{"formula": "Sc4SnO2Se", "sg": "P-6m2, hexagonal", "xc": "MACE-MPA-0 (machine-learned potential)", "VRH shear modulus G [GPa]": 57.78, "Hill-averaged Young's modulus [GPa]": 144.7, "C11 [GPa]": 173.3, "C12 [GPa]": 66.17, "C13 [GPa]": 62.53, "C33 [GPa]": 149.8}